Simulation summary

When CdZn4S5 (space group R3m) (+3% shear strain between [0001] and [1-100]) is calculated with PBEsol, the average electron effective mass is 0.16 m_e.

When trigonal GeSi7C8 (space group P3m1) is calculated with PBE, the average electron effective mass is 0.35 m_e.

We ran LDA on rhombohedral Ga7P2As5 (space group R3m) and found that its average electron effective mass is 0.05 m_e.

When tetragonal NbTaK2O6 (space group P4/mmm) (+1.5% shear deformation between [110] and [001]) is calculated with PBEsol (remark: doubtful), the average electron effective mass is 0.40 m_e.

When monoclinic In3Se2S (space group Cm) (biaxial ε_∥ = +1%, (100) plane) is calculated with LDA, the average electron effective mass is 0.07 m_e.

We ran mBJ on tetragonal AlInSb2 (space group P-4m2) (-1% uniaxial deformation along [100]) (remark: doubtful) and found that its average electron effective mass is 0.16 m_e.

We ran PW91 on monoclinic PbGe3Si2N8 (space group Pm) (-1.2% uniaxial deformation along [010]) and found that its average electron effective mass is 0.34 m_e.

We ran PBE on monoclinic NbTaO5 (space group P2_1/m) (+1.12% shear deformation between [010] and [100]) and found that its average electron effective mass is 0.65 m_e.